Computed values

DD-r²SCAN + one-dimensional multiphonon theory with HSE06 coupling gives a substitutional Ir impurity at the Ga site (IrGa) in InGaZnO4 in P2/m (cation-ordered structure, total magnetic moment 1 μB for q = +1 and 2 μB for q = 0) (remark: a lower electronic state was found; other routes probably dominate; depends on where the coupling is taken; such values missed their lab check badly, and real capture can be far faster) a hole trapping cross-section at 300 K, direct multiphonon mechanism, trap charge 0 before capture of 1.4e-21 cm². transition-state theory on rev-vdW-DF2//r²SCAN+rVV10 (no better than guessing on published processes) predicts that the initial uptake of (1,3-cyclohexadiene)(p-cymene)ruthenium after the inhibitor acetic acid (100 Pa; a layer with a one-molecule gap in each cell wherever it stays) on bare Ru(0001) versus amorphous SiO2 with 4.1 OH per nm² (precursor at 10 Pa) (remark: this method missed its lab check on sticking probabilities; first steps on ideal surfaces, not a film's selectivity; one patch of a glass that a learned potential made; the limits are for a further step that takes 1 s or no time; the slab has a lower form; this approach missed its lab check on selectivity; uptake on Ru(0001) is rough; uptake on SiO2 is rough) has a lower limit of log_10[R_uptake(Ru(0001))/R_uptake(SiO2)] at 150 °C of -13.1 and an upper bound of log_10(r_Ru(0001)/r_SiO2), r = uptake rate, at 150 °C of -0.1. optB88-vdW//rev-vdW-DF2 predicts that cyclo[CH2CH2CHCHCH] adsorbed on Si-terminated tetragonal MoSi2(112) (remark: the same calculation in rev-vdW-DF2 missed its lab check; the surface itself rearranges) has a formation energy relative to CH4(g) and H2(g) of 3.84 eV. r²SCAN+rVV10 predicts that the reaction Al* + 3 F* + Hacac(g) → Al vacancy + AlF2(acac)(g) + HF(g) at a top Al atom (originally bonded to 3 O and 3 F) on fluorinated α-phase Al2O3(0001) with 15.3 F per square nanometre (1.37 nm^2 surface supercell) (remark: this method missed its lab check on which materials etch) has an overall reaction energy, normalised to the number of atoms removed of 3.66 eV. RPBE//rev-vdW-DF2 gives CH3C(O)O adsorbed on Ru(10-15) (remark: the same calculation in rev-vdW-DF2 missed its lab check) a formation energy taking CH4(g), H2O(g) and H2(g) as reference states of 1.30 eV. PBEsol on rescaled r²SCAN geometries gives the Al-O complex (substitutional Al and off-center substitutional O on two Ir sites) in Ir in Fm-3m (supercell of 108 sites, pair distance 4.57 Å, ideal sites 3.85 Å apart, no shared host neighbours, O with 3 neighbouring Ir) (remark: the same calculation in r2SCAN missed its lab check on indium's pairs in Cu and Ag; may include binding to the vacancy beside O) an E_bind (> 0 attractive, < 0 repulsive) of -0.153 eV. r²SCAN on r²SCAN+rVV10 geometries gives adsorbed atomic N on Mo(110), with half a layer of O in threefold hollows (2×1) (coverage 0.89 per nm²) a surface work function in the presence of the adsorbate of 5.18 eV. PBE0-D3(BJ)//ωB97X-D3(BJ) predicts that the F⁻ + CH2C channel in DEA to gaseous CH2=CF (parent molecule: 1-fluorovinyl radical) (remark: not checked against measurements) has a 0 K thermochemical threshold energy of 0.94 eV. ωB97M-V//ωB97X-D3(BJ) gives the gas-phase dissociation Se(SiMe3)F → SeF + SiMe3 (remark: not checked against measurements) a ΔE_diss(0 K) of 3.39 eV. ωB97M-V//ωB97X-D3(BJ) predicts that gaseous Ni(CO)(PMe3) (name: carbonyl(trimethylphosphine)nickel) (remark: not checked against measurements; the double hybrid and the other functionals disagree) has a vertical ionisation energy (VIE) of 6.18 eV and a first adiabatic ionization energy of 5.88 eV. r²SCAN+rVV10 gives Mg/Hf co-substituted wurtzite AlN with cation-site fractions of 16.7% Mg and 16.7% Hf ((0001) film, -2% biaxial strain, one Al32Mg8Hf8N48 SQS) an Al effective coordination number of 3.9, a mean Al bond length of 1.887 Å, a Mg effective coordination number of 3.9, a mean Mg bond length of 2.040 Å, a Hf effective coordination number of 3.9 and a mean Hf bond length of 2.027 Å. a collision-limit estimate on PBE0-D3(BJ) gives the gas-phase reaction SiH2Br2 → SiHBr2 + H (remark: not checked against measurements) a maximum possible log10 k∞ at 200 °C, k∞ in s⁻¹ of -21.9, a maximum possible log10 k∞ at 300 °C, k∞ in s⁻¹ of -15.1 and a maximum possible log10 k∞ at 400 °C, k∞ in s⁻¹ of -10.3. r²SCAN molecular dynamics gives the recoil ejection of Cl from the surface of initially bare monoclinic HfO2(-111), then modified (O replaced by 2 Cl: 0.8 per nm²) (T = 0 K, cell area A = 1.31 nm², E_recoil = 6.731 eV, outward and ⊥ surface, Cl bound to 2 substrate Hf atoms, height −0.20 Å relative to the topmost atom, single trajectory) (remark: the fragment may still share charge with the slab where its flight was stopped) a m(Cl) within the atomic spheres at t = 8.86 fs of 0.00 μB, a m(Cl) within the atomic spheres at t = 18.65 fs of 0.00 μB, a m(Cl) within the atomic spheres at t = 27.64 fs of 0.00 μB, a m(Cl) within the atomic spheres at t = 39.58 fs of 0.00 μB, a m(Cl) within the atomic spheres at t = 52.81 fs of 0.00 μB and a m(Cl) within the atomic spheres at t = 64.81 fs of 0.00 μB. scalar-relativistic Hartree-Fock gives a free pair of neutral yttrium and tellurium atoms (lowest-energy state found, classical scattering from the repulsive branch, as a function of c.m. collision energy) (remark: not checked against measurements) a diffusion cross section at 100 eV of 5.83 Å², a diffusion cross section at 300 eV of 3.52 Å², a diffusion cross section at 1000 eV of 1.90 Å² and a diffusion cross section at 3000 eV of 1.01 Å². DFT (PBEsol) gives the non-polar orthorhombic Pbcn polymorph of HfO2 with 6.25 cat.% Sn and uncompensated vacancies on 1.56% of O sites (fully relaxed Hf30Sn2O63 supercell, one special quasi-random structure) (remark: not checked against measurements) a shortest axis of the pseudocubic unit cell of 4.905 Å, a bpc (apc ≤ bpc ≤ cpc) of 5.199 Å and a length of the longest pseudocubic cell edge of 5.707 Å. a collision-limit estimate on ωB97M(2)//PBE0-D3(BJ) gives the gas-phase reaction Ba(NEt2)2 → Ba(NEt2) + NEt2 (remark: not checked against measurements) a maximum possible log10 k∞ at 200 °C, k∞ in s⁻¹ of -9.2, a maximum possible log10 k∞ at 300 °C, k∞ in s⁻¹ of -4.1 and a maximum possible log10 k∞ at 400 °C, k∞ in s⁻¹ of -0.6. r²SCAN+rVV10 predicts that one NO molecule in Si40C44H60 model of a-SiC:H at 42 at% H (one amorphous cell, at the diffusion path's bottleneck, nearest atom 1.54 Å from its center in the gas-free matrix, minimum penetrant–matrix distance O–H 1.98 Å) (remark: not checked against measurements; the glass is a bond-switching model; the search can miss sites where the gas takes an electron or reacts; for the intact gas, which may also react with the glass) has an Ea for permeation (highest transition state on the easiest route through the glass vs. the free gas) of 1.55 eV, a diffusion energy barrier ΔE_diff (top of the easiest pathway through the glass, with the lowest-energy site as zero) of 1.58 eV and a zero-point energy (ZPE) correction to the energy barrier for permeation of 0.05 eV. HSE06 + a hydrogenic model with r²SCAN's band mass predicts that the H interstitial (H_i) in tetragonal rutile SnO2 (remark: the host's gap may be too narrow) has a (+1/0) donor level above the valence band of 2.84 eV and a donor ionization energy (+1/0) of 0.03 eV. HSE06 on r²SCAN geometries gives an In atom (neighbours O at 2.13, 2.15, 2.15, 2.18, 2.25 and 2.35 Å; nearest metal Ga at 3.07 Å; 4.85 Å from the defect) at an O vacancy (charge +1; the missing O was bonded to 2 In and 1 Ga; nearest metals Ga at 1.7 Å, In at 2.0 Å, In at 2.3 Å, Ga at 3.4 Å and Ga at 3.4 Å) in a-InGaO (In:Ga = 1:2) (remark: a learned potential made the glass; this form is never the stable one in HSE06) a site-projected s spin magnetisation (PAW sphere) of 0.004 electrons, a p-orbital spin population in the atom's PAW sphere of 0.004 electrons and a l = 2 spin population in the atom's PAW augmentation sphere of 0.002 electrons. LAK gives Mg2Cu in Fddd (cell axes in order of increasing length a, b, c) (remark: not checked against measurements) a Fermi surface area (both spin channels included) of 21.3 Å⁻², an average Fermi velocity of 9.39 ×10⁵ m/s and a DOS at EF of 0.273 states/(eV atom). r²SCAN+SOC + Boltzmann transport with a constant mean free path gives LaAu2 in P6/mmm (r2SCAN structure) (remark: the same calculation in r2SCAN missed its lab check; the lattice has imaginary phonons at 295 K in one or more functionals) a low-field Hall coefficient R0 for H ∥ a at T = 295 K of 1.64 ×10⁻¹⁰ m³/C, an ordinary Hall resistivity per unit field ρH/B at 295 K for weak B along c (negative for electron-like conduction) of 0.791 ×10⁻¹⁰ m³/C and an orientation-averaged normal Hall coefficient at 295 K (low field, negative for n-type conduction) of 1.35 ×10⁻¹⁰ m³/C. r²SCAN-D4/SMD//B3LYP-D4 gives water attack on the SiN_x model cluster Si(NH2)2F-NHSiH3 in the aqueous phase with rupture of the Si–N bond (pure water, 4 explicit water molecules added, via the associative pathway) (remark: this method missed its lab check; the change with temperature is unreliable; ωB97M-V's Si-N barriers are far below those from measured etch rates) a decadic logarithm of the Eyring–Polanyi rate per bond in s⁻¹ at 80 °C in neat water of 5.4 and a decadic logarithm of the Eyring–Polanyi rate per bond in s⁻¹ at 160 °C in neat water of 4.8. r²SCAN+rVV10 predicts that a shorted capacitor of wurtzite Al0.67Sc0.33N (0001) between V(001) electrodes (8 cation planes thick, ordered alloy with zigzag chains of the rarer cation, bcc V strained to fit the film, single domain) (remark: not checked against measurements; the electrode is strained by up to 5.4%; an interface reacted; a band edge is near the Fermi level in r2SCAN+rVV10, so carriers may spill into the film) has a zero-field Pz of the mid-film structure (layered hexagonal reference) of 101.6 μC/cm2 and an electric displacement field at the center of the film of 99.2 μC/cm2. optB88-vdW//rev-vdW-DF2 predicts that Al(CH3)F(ads) → AlF(ads) + CH3(ads) on mixed-terminated (Al/Co) CoAl(110) (remark: the same calculation in rev-vdW-DF2 missed its lab check) has a barrier height from the adsorbed reactant to the transition state of 0.35 eV. CCSD(T)//PBE0-D3(BJ) gives the gas-phase reaction Ru(Me-amd)2(CO)2 → RuH(Me-amd)(CO)2 + CH3NC(CH3)NCH2 (Me-amd: N,N'-dimethylacetamidinate) (remark: not checked against measurements) an enthalpy of reaction at 298 K of 190.6 kJ mol⁻¹. optB88-vdW//rev-vdW-DF2 gives CHCO* → CH* + CO* on Ni(111) (remark: not checked against measurements) a reaction energy for separately adsorbed reactants and products of -0.88 eV. transition-state theory on r²SCAN+rVV10 (no better than guessing on published processes) gives the initial uptake of isopropoxodimethylaluminium after the inhibitor acetylacetone (enol) (100 Pa; a full layer wherever it stays) on clean W(110) vs. amorphous SiO2 with 4.1 OH/nm² (P_prec = 10 Pa) (remark: this method missed its lab check on sticking probabilities; first steps on ideal surfaces, not a film's selectivity; one patch of a glass that a learned potential made; the limits are for a further step that takes 1 s or no time; the reference surface relaxed to a lower form; the slab has a lower form; this approach missed its lab check on selectivity; uptake on SiO2 may be too high; uptake on W(110) is rough) a lower limit of log_10[R_uptake(W(110))/R_uptake(SiO2)] at 150 °C of -11.6, a lower limit of log_10[R_uptake(W(110))/R_uptake(SiO2)] at 250 °C of -13.2, a lower limit of log_10[R_uptake(W(110))/R_uptake(SiO2)] at 350 °C of -14.2, an upper bound of log_10(r_W(110)/r_SiO2), r = uptake rate, at 150 °C of -10.2, an upper bound of log_10(r_W(110)/r_SiO2), r = uptake rate, at 250 °C of -9.6 and an upper bound of log_10(r_W(110)/r_SiO2), r = uptake rate, at 350 °C of -9.1. HSE06+D3(BJ)//r²SCAN+rVV10 gives Ta_6 cluster on the bare buckled-dimer Si(100) surface in its p(2×2) cell (lowest-energy geometry found, no chemical reaction with the support) (remark: the same calculation in r2SCAN+rVV10 missed its lab check; may include a change of the surface itself; an atom lies within the surface; a larger cell may hold a lower, longer shape; rests on an intact structure that is metastable against reacting with the surface; the program warned about an electronic state; the flat form isn't level) an Eb/n relative to isolated adatoms (positive = attractive) of 0.67 eV. r2SCAN meta-GGA gives V_O with added Cl near the a-HfO2/a-In2O3 interface (a-HfO2 side of interface 1, d = 1.0 Å) (remark: one site in one model; includes a wider rearrangement of the stack; the same calculation in HSE06 missed its lab check) a thermodynamic charge-state transition energy (+3/+1) measured from the valence band top of amorphous In2O3 of 0.10 eV. DFT (PBEsol) predicts that a (111) superlattice of perovskite SrTiO3 and SrZrO3 (2 and 2 cation planes in turn, stress-free, space group Pc, pseudocubic axes a ≤ b ≤ c, single domain at 0 K and fixed strain) (remark: the same calculation in r2SCAN+rVV10 missed its lab check; omits the quantum motion that keeps real SrTiO3 non-polar) has a relative permittivity perpendicular to the layers, evaluated between ±1 MV/cm of 89.9, a polarization induced by 1 MV/cm (normal to the layers, in the stiffer sense) of 7.81 μC/cm², an energy density stored at 1 MV/cm (normal to the layers, in the stiffer sense) of 3.84 J/cm³, a polarization induced by 1 MV/cm (normal to the layers, in the softer sense) of 7.94 μC/cm² and an energy density stored at 1 MV/cm (normal to the layers, in the softer sense) of 3.93 J/cm³. scalar-relativistic r²SCAN gives a system of two uncharged Be atoms in free space (lowest electronic state found, relative to the separated-atom limit) (remark: not checked against measurements) an energy relative to the separated atoms at R = 1.2 Å of 6.062 eV, an energy relative to the separated atoms at R = 1.3 Å of 4.281 eV, an energy relative to the separated atoms at R = 1.4 Å of 3.014 eV, an energy relative to the separated atoms at R = 1.5 Å of 1.825 eV, an energy relative to the separated atoms at R = 1.6 Å of 1.002 eV and an energy relative to the separated atoms at R = 1.8 Å of 0.139 eV. r2SCAN meta-GGA predicts that the fcc Cu(111) / L12 Zr3Al(111) junction (listed bottom to top, common cell with 19:3 surface unit cells, peak strain 1.4%, successive crystals' close-packed directions rotated 7°) (remark: an idealized interface) has an interlayer separation at the Cu/Zr3Al interface, Cu underneath of 2.35 Å, a minimum Cu-Al interatomic distance, lower Cu to upper Zr3Al of 2.46 Å and a minimum Cu-Zr interatomic distance, lower Cu to upper Zr3Al of 2.61 Å.